Formula, System, Functional, Remark, Initial-state Zn 1s binding-energy shift (relative to its element's mean in the defect-free film) [eV], Initial-state Zn 1s binding-energy shift (relative to the same atom without the defect) [eV]
amorphous InGaZnO4, "Zn atom (bonded to 4 O; to 5 O without the defect; 2.58 Å from the defect) at an O vacancy (charge 0; the missing O was bonded to 1 In and 3 Zn; nearest metals In at 1.6 Å, Zn at 1.8 Å, Zn at 2.2 Å, Zn at 2.6 Å and In at 3.2 Å)", r²SCAN, not checked against measurements; a learned potential made the glass; with the core hole its sign may differ, 0.27, 0.20